Simulation summary

We ran DFT (LDA) on fct CoPt (nonmagnetic calculation) and found that its density of states within about 0.4 eV of the Fermi energy is 2.094 states/eV per atom. When Ca2 Co2 O6 Sr1 (I4/mmm) is calculated with DFT-r2SCAN, the net magnetic moment μ is 0.00 μ_B/atom. When ordered Ge0.9Si0.1 (I-4m2) (shear strain of +2.25% between the [001] and [110] directions) is calculated with PET-OMAD-S (machine-learned potential), the strain energy Es is 1.826 meV atom⁻¹ and the shearing stress (τ) is 1.145 GPa. When MnP-type FeP is calculated with LAK, the maximum site-projected spin moment is 1.501 Bohr magnetons. When FeP (Pnma) is measured, the ordered moment is 0.41 μB (MnP type, for Fe, double-helix order).